Calculated properties

Task: estimate the r2SCAN result for MgSc2GeO6 (R3).
Answer: formation enthalpy -3.06 eV per atom